First-principles data

compound, system, theory, shortest bond from adsorbate Ti to surface Si [Å], Ti-C bond length within the adsorbate [Å], longest C-H bond length within the adsorbate [Å], longest Ti-Cl bond length within the adsorbate [Å]
Ti(CH3)Cl3 adsorbed on Si-terminated C54-TiSi2(111) precovered with 8.8 Si per nm², 1.36 nm² cell, rev-vdW-DF2, 2.74, 2.06, 1.11, 2.30